Computed values

| Formula | System | Functional | Remark | Electronic reaction energy [eV] | Reaction free energy with each gas at 1 bar (200 °C) [eV] | Reaction free energy with each gas at 1 bar (300 °C) [eV] | Reaction free energy with each gas at 1 bar (400 °C) [eV] |
|---|---|---|---|---|---|---|---|
| reaction MoO2(acac)2(g) + 1/3 HCOOH(g) → Mo(s) + 11/3 CH3CHO(g) + 3 CO(g) | acac: acetylacetonate | optB88-vdW//rev-vdW-DF2 | this method missed its lab check, putting depositions too far uphill | 6.75 | 2.02 | 1.13 | 0.26 |
| reaction Ru(chd)(CO)3(g) + 3/2 O2(g) → Ru(s) + C6H6(g) + 3 CO2(g) + H2(g) | chd: 1,3-cyclohexadiene | RPBE//rev-vdW-DF2 | this method missed its lab check, putting depositions too far uphill | -7.02 | -8.52 | -8.80 | -9.07 |
| reaction Rh(EtCp)(cod)(g) + 30 H2O(g) → Rh(s) + 15 CO2(g) + 81/2 H2(g) | cod: 1,5-cyclooctadiene | RPBE//rev-vdW-DF2 | this method missed its lab check, putting depositions too far uphill | 12.93 | -7.04 | -9.70 | -12.47 |
| reaction Ir(acac)(CO)2(g) + 15/4 O2(g) → Ir(s) + 3 CO2(g) + 4 CO(g) + 2 H2(g) + 3/2 H2O(g) | acac: acetylacetonate | rev-vdW-DF2 | this method missed its lab check, putting depositions too far uphill | -10.97 | -15.30 | -16.08 | -16.87 |